Formula  Symmetry  Case  Method  Shortest interatomic distance to F at the core in charge state +1 [Å]  q_Löwdin(F) at the dislocation core, defect charge q = +1 [e]  Separation between the most favourable binding site and the centre of the dislocation core in charge state +1 [Å]  Percentage excess in Voronoi volume, in the pristine core, at its preferred site in charge state +1 [%]
InP (indium(III) phosphide)  F-43m  F_i at the In-terminated core of the 90° Shockley partial, Burgers vector 1/6⟨112⟩, line along ⟨110⟩, glide plane (111), core structure: glide set, with the double-period reconstruction, one defect per 16.7 Å of line  r2SCAN  2.08  -0.52  1.6  2.4
Si  Fd-3m  interstitial F at the 90° Shockley partial, Burgers vector 1/6⟨112⟩, line along ⟨110⟩, glide plane (111), core structure: glide set, with the single-period reconstruction, one defect per 15.4 Å of line  r2SCAN  1.79  -0.41  1.2  1.1